[PBEsol] monoclinic ZrO2, interstitial platinum atom, in the lowest-energy configuration along its migration path (remark: a rival form or path lies close; not checked against measurements): relaxation volume of the defect with charge +2, electron chemical potential at the VBM = 12.4 Å^3, relaxation volume at charge +2, Fermi level at the bottom of the conduction band = 14.3 Å^3
[PBEsol ΔSCF on r²SCAN+rVV10 geometries] pristine copper (111) substrate, Si atom (bonded to 3 H and N, and to 2 Cu of the surface) of intact adsorbed SiH3(NEt2), coverage 1.14 × 10¹⁴ cm⁻² (remark: not checked against measurements): core-level Si 2p3/2 binding-energy shift (relative to Si bonded to 3 H and N in gaseous SiH3(NEt2), after adding the adsorbate-free surface's work function) = -1.02 eV
[r2SCAN] NiSi [Pnma], dissolved Ir, rich limits set by the pure elements or spontaneous vacancies, ignoring other compounds (remark: this method missed its lab check; this route is in doubt): Q (V_Si mechanism, equilibrium, Ni-rich, from the most stable site) = 3.02 eV, Si-rich equilibrium activation enthalpy of diffusion via V_Si, with its most stable site as the zero of energy = 5.86 eV
[HSE06] tetragonal GeO2, substitutional potassium on the germanium site (remark: a charge may not be stable): no-phonon line energy for electron trapping by the defect in charge state -2 = 2.01 eV, reorganisation energy λ for electron capture by a centre of charge -2 = 1.56 eV, average phonon energy for electron capture in charge state -2 = 61 meV, lower limit on the Huang–Rhys factor for electron capture by a center of charge -2 = 25.4, classical activation energy for non-radiative electron capture by a centre of charge -2 = 0.03 eV